First-principles data

cubic diindium trioxide, defect pair of an O interstitial and a substitutional Mo impurity at the In site, charge 0, spin 1/2, on the In site with 6 O at a mean 2.19 Å, about C1 symmetry, nucleus: In with 6 O at 2.13 to 2.24 Å, 3.42 Å from the atom with the most spin | DFT-HSE06 | quadrupolar coupling constant C<sub>Q</sub> of ¹¹⁵In 129 MHz | quadrupolar asymmetry parameter η<sub>Q</sub> 0.73 | Voronoi atomic spin population ρ 0.007 electrons | s contribution to the site's PAW-sphere spin magnetisation 0.006 electrons | spin-up minus spin-down p occupation in the atom's PAW sphere 0.003 electrons